- α-cristobalite SiO2(101) with 4.9 single silanols per nm², surface Si atom (bonded to 3 O, and to F of the adsorbate; 1.8 Å below the adsorbate-free surface's top heavy atom) beside reacted PF5 (split into F4HOP (with OH from the slab, with no bond to the surface) and F (on Si)), coverage 0.61 per nm²: r2SCAN+rVV10 (remark: other products may be lower) distance from Si to its nearest bonded O neighbour 1.60 Å, distance from Si to its farthest bonded O neighbor 1.61 Å, bond length between surface Si and adsorbate F 1.58 Å